{"compound": "CoLaSi2", "space_group": "Cmcm", "method": "DFT (r2SCAN)", "occupation n_5d per La atom": 2.4, "DOS-weighted average of E − EF over occupied La 5d states [eV]": -2.75, "occupation n_4f per La atom": 0.2, "DOS-weighted average of E − EF over occupied La 4f states [eV]": -1.78, "occupation n_3d per Co atom": 8.0, "DOS-weighted average of E − EF over occupied Co 3d states [eV]": -1.57}
{"compound": "Cl6CuFr2Y", "space_group": "Fm-3m", "method": "r2SCAN+rVV10", "occupation n_4d per Y atom": 1.7, "occupation n_3d per Cu atom": 9.9, "occupied Cu 3d band center relative to the valence band maximum [eV]": -0.44, "occupation n_3p per Cl atom": 5.6, "occupied Cl 3p band center relative to the valence band maximum [eV]": -3.78}
{"compound": "Br5Fr6I", "space_group": "C2/m", "method": "r2SCAN+rVV10", "occupation n_5p per I atom": 5.7, "occupied I 5p band center relative to the valence band maximum [eV]": -0.13, "occupation n_4p per Br atom": 5.8, "occupied Br 4p band center relative to the valence band maximum [eV]": -0.56}
{"compound": "Pd6Pt6Sr", "space_group": "Immm", "method": "DFT (r2SCAN)", "occupation n_4d per Pd atom": 9.3, "DOS-weighted average of E − EF over occupied Pd 4d states [eV]": -2.35, "occupation n_5d per Pt atom": 9.0, "DOS-weighted average of E − EF over occupied Pt 5d states [eV]": -3.26}
{"compound": "C12H8Cl5NO", "space_group": "P-1", "method": "r2SCAN+rVV10", "occupation n_2p per N atom": 3.6, "occupied N 2p band center relative to the valence band maximum [eV]": -4.53, "occupation n_3p per Cl atom": 5.0, "occupied Cl 3p band center relative to the valence band maximum [eV]": -3.62}
{"compound": "AlCo4Sc3", "space_group": "Pmmm", "method": "DFT (r2SCAN)", "occupation n_3d per Sc atom": 2.0, "DOS-weighted average of E − EF over occupied Sc 3d states [eV]": -1.83, "occupation n_3d per Co atom": 7.9, "DOS-weighted average of E − EF over occupied Co 3d states [eV]": -1.69, "occupation n_3p per Al atom": 2.5, "DOS-weighted average of E − EF over occupied Al 3p states [eV]": -3.16}
{"compound": "C11H13N5", "space_group": "P-1", "method": "r2SCAN+rVV10", "occupation n_2p per C atom": 2.8, "occupied C 2p band center relative to the valence band maximum [eV]": -4.78, "occupation n_1s per H atom": 0.7, "occupied H 1s band center relative to the valence band maximum [eV]": -5.64, "occupation n_2p per N atom": 3.5, "occupied N 2p band center relative to the valence band maximum [eV]": -4.00}
{"compound": "PdTi2Zn5", "space_group": "I4/mmm", "method": "DFT (r2SCAN)", "occupation n_3d per Ti atom": 3.2, "DOS-weighted average of E − EF over occupied Ti 3d states [eV]": -1.53, "occupation n_4d per Pd atom": 9.6, "DOS-weighted average of E − EF over occupied Pd 4d states [eV]": -3.38, "occupation n_3d per Zn atom": 10, "DOS-weighted average of E − EF over occupied Zn 3d states [eV]": -7.49}
{"compound": "C12H16Cl3N8Rh", "space_group": "P-1", "method": "r2SCAN+rVV10", "occupation n_1s per H atom": 0.6, "occupied H 1s band center relative to the valence band maximum [eV]": -6.95, "occupation n_3p per Cl atom": 5.6, "occupied Cl 3p band center relative to the valence band maximum [eV]": -1.55}
{"compound": "GeIrLa4", "space_group": "P2_1/m", "method": "DFT (r2SCAN)", "occupation n_5d per La atom": 2.1, "DOS-weighted average of E − EF over occupied La 5d states [eV]": -1.77, "occupation n_4f per La atom": 0.2, "DOS-weighted average of E − EF over occupied La 4f states [eV]": -1.69, "occupation n_5d per Ir atom": 7.9, "DOS-weighted average of E − EF over occupied Ir 5d states [eV]": -2.82}
{"compound": "BaAgGa2Sn", "space_group": "Imm2", "method": "DFT (r2SCAN)", "occupation n_4p per Ga atom": 2.3, "DOS-weighted average of E − EF over occupied Ga 4p states [eV]": -2.76, "occupation n_5s per Sn atom": 1.5, "DOS-weighted average of E − EF over occupied Sn 5s states [eV]": -7.17, "occupation n_5p per Sn atom": 2.9, "DOS-weighted average of E − EF over occupied Sn 5p states [eV]": -2.77}
{"compound": "Ba2CeSe5Zn", "space_group": "Cmc2_1", "method": "r2SCAN+rVV10", "occupation n_5p per Ba atom": 6.0, "occupied Ba 5p band center relative to the valence band maximum [eV]": -12.19, "occupation n_5d per Ce atom": 2.2, "occupation n_4f per Ce atom": 1.0, "occupied Ce 4f band center relative to the valence band maximum [eV]": -0.91, "occupation n_3d per Zn atom": 10}